| Formula | Symmetry | System | Functional | Remark | Result |
|---|---|---|---|---|---|
| Si | Fd-3m | interstitial As at the 90° Shockley partial, Burgers vector 1/6⟨112⟩, line along ⟨110⟩, glide plane (111), core structure: glide set, with the single-period reconstruction, one defect per 15.4 Å of line | DFT (r2SCAN) | this method missed its lab check; the clean core has a lower form, which was corrected for | binding energy to the dislocation (positive = attractive) at a Fermi level 0.08 eV above the VBM 2.30 eV; binding energy to the dislocation (positive = attractive) at a Fermi level 0.59 eV above the VBM 2.60 eV |
| hafnon (HfSiO$_{4}$) | - | B-vacancy pair ($\mathrm{B_{Si}}$–$\mathrm{V_{O}}$), charge +2, spin 1/2, about Cs symmetry, nucleus: Si with 4 O at 1.62 to 1.63 Å, 3.34 Å from the atom with the most spin, mean of 2 alike | hybrid DFT (HSE06) | the isotropic part lacks core polarization | ²⁹Si isotropic hyperfine coupling constant 2.40 MHz; anisotropic ²⁹Si hyperfine constant b (A∥ = a + 2b) -0.34 MHz |